Computed values

When MgHg3S2Se2 in R3m (-2% biaxial strain in the (0001) plane) is calculated with MACE-MPA-0 (machine-learned potential), the cell volume per atom is 27 A^3/atom.
When Cd4Te3S in Amm2 is calculated with OFR2, the calculated E_gap is 0.6 eV.
When In₂Ga₃P₄As in Cm (at 4 GPa) is calculated with DFT-PBEsol, the cell volume per atom is 22 A^3/atom.
When Sc₂Rh₄Pd₂B in I4/mmm is calculated with hybrid DFT (HSE06), the calculated E_gap is 0.0 eV.